[r²SCAN] La4RuPt [#15]: 44 component of the elastic stiffness tensor in Voigt notation = 5.6 GPa, 55 component of the elastic stiffness tensor in Voigt notation = 20.3 GPa, 66 component of the elastic stiffness tensor in Voigt notation = 10.2 GPa, 15 component of the elastic stiffness tensor in Voigt notation = -0.2 GPa, 25 component of the elastic stiffness tensor in Voigt notation = 1.8 GPa, 35 component of the elastic stiffness tensor in Voigt notation = 1.1 GPa
[r²SCAN] ScPd2Ga2Sn [#164]: Ga 4p PDOS per atom integrated over occupied states = 2.1, centre of gravity of the occupied Ga 4p states with respect to the Fermi energy = -3.56 eV, Sn 5s PDOS per atom integrated over occupied states = 1.3, centre of gravity of the occupied Sn 5s states with respect to the Fermi energy = -7.53 eV, Sn 5p PDOS per atom integrated over occupied states = 2.5, centre of gravity of the occupied Sn 5p states with respect to the Fermi energy = -3.63 eV
[r²SCAN] Sr2Rh [#62]: ħω_p = 2.65 eV, RMS Fermi velocity = 3.73 ×10⁵ m/s, ρλ = 27.8 ×10⁻¹⁶ Ω m², minimum plasma energy ħω_p = 2.22 eV, plasma frequency along the direction where it is highest = 3.16 eV, ρλ product along the best axis = 20.0 ×10⁻¹⁶ Ω m²
[r²SCAN] Y3ScGe2C [#71]: ħω_p = 1.25 eV, RMS Fermi velocity = 4.45 ×10⁵ m/s, ρλ = 152 ×10⁻¹⁶ Ω m², minimum plasma energy ħω_p = 1.10 eV, plasma frequency along the direction where it is highest = 1.44 eV, ρλ product along the best axis = 131 ×10⁻¹⁶ Ω m²
[HSE] Bi5Nb3O15 [#30]: computed minimum direct band gap = 2.56 eV, computed E_gap with SO coupling = 2.67 eV, computed direct gap E_g,dir with spin-orbit coupling included = 2.67 eV
[r²SCAN] ZrMo3 [#123]: average volume per atom = 17.0 Å³ per atom
[r2SCAN+rVV10] Ca4GaN [#63]: average partial charge on calcium by Bader partitioning = 1.23 e, average partial charge on gallium by Bader partitioning = -2.82 e, average partial charge on nitrogen by Bader partitioning = -2.10 e
[HSE] Li5MoO5 [#12]: computed E_gap = 1.49 eV
[r²SCAN] BaSn5 [#71]: N(E_F) = 0.41 per eV per atom
[r²SCAN] Y2FeGa8 [#123]: average partial charge on yttrium by Bader partitioning = 1.48 e, average partial charge on iron by Bader partitioning = -0.23 e, average partial charge on gallium by Bader partitioning = -0.34 e
[r²SCAN] Sr2Pt3Al5 [#36]: Pt 5d PDOS per atom integrated over occupied states = 9.1, centre of gravity of the occupied Pt 5d states with respect to the Fermi energy = -3.74 eV, Al 3p PDOS per atom integrated over occupied states = 2.2, centre of gravity of the occupied Al 3p states with respect to the Fermi energy = -3.05 eV
[r2SCAN+U] La4Mn3TiO12 [#2]: slope of ln(magnetic moment) vs. ln(volume) = 0.09, B = 147 GPa
[r²SCAN] ScTi3Sn2N2 [#156]: bare conduction-electron plasma energy E_p = 4.32 eV, smallest principal Drude plasma energy ħω_p = 2.08 eV, lowest volume plasmon energy E_p = 15.11 eV, solar absorptivity of the opaque material = 43 %, daylight transmittance of a 10 nm film = 26 %, width of the energy range where the principal components of Re ε differ in sign = 0.00 eV
[r²SCAN] CoPdSn4 [#166] (remark: metallic, and in good metals electrons carry most of the heat): B/G = 2.70, longitudinal wave speed c_L = 4.13 km s⁻¹, S-wave velocity V_S = 2.06 km s⁻¹, Debye velocity = 2.31 km s⁻¹, Debye temperature θ_D = 249 K, κ_min = 0.60 W/mK
[r²SCAN] Sr2NiSbN [P4/mmm]: ħω_p = 4.29 eV, RMS Fermi velocity = 7.04 ×10⁵ m/s, ρλ = 20.1 ×10⁻¹⁶ Ω m², minimum plasma energy ħω_p = 0.99 eV, plasma frequency along the direction where it is highest = 7.29 eV, ρλ product along the best axis = 7.04 ×10⁻¹⁶ Ω m²
[r²SCAN] Hf2ZrZn [#99]: B_0 = 109 GPa
[r2SCAN+U] MgGe2VO6 [#14]: 46 component of the elastic stiffness tensor in Voigt notation = 7.4 GPa
[r²SCAN] NbRhAuZn [#99]: N(E_F) = 0.41 per eV per atom
[r2SCAN+U] TiNb3O6 [R-3]: electric field gradient V_zz at Ti = 1.57 ×10²¹ V/m², Ti quadrupolar asymmetry parameter η_Q = 0.00, size of the Ti NMR quadrupolar coupling C_Q = 9.38 MHz, highest zero-field quadrupole resonance frequency of the Ti nuclei = 2.01 MHz, electric field gradient V_zz at Nb = 6.77 ×10²¹ V/m², Nb quadrupolar asymmetry parameter η_Q = 0.93
[r2SCAN+rVV10] alpha-Hf(HPO4)2·H2O: enthalpy of formation = -2.23 eV/atom
[r²SCAN] La3Ce2UN6 [#12]: average volume per atom = 16.9 Å³ per atom
[r²SCAN] BaAgAuZn [#160]: ħω_p = 4.93 eV, RMS Fermi velocity = 7.12 ×10⁵ m/s, ρλ = 15.9 ×10⁻¹⁶ Ω m², minimum plasma energy ħω_p = 3.11 eV, plasma frequency along the direction where it is highest = 5.63 eV, ρλ product along the best axis = 13.0 ×10⁻¹⁶ Ω m²
[r²SCAN] Sr2PtRhO6 [#12]: energy above the convex hull = 51 meV atom⁻¹, cohesive energy of the solid = 4.91 eV/atom, density = 7.66 g/cm³, formation energy with SOC = -1.750 eV/atom
[r2SCAN+rVV10 shifted to the HSE06 gap] C16H11NOS2 [#2]: n (λ = 589 nm, E at 38° to b) = 1.73, n (λ = 589 nm, E at 31° to c) = 2.02, RI at 589 nm (vibration direction 52° from a) = 2.23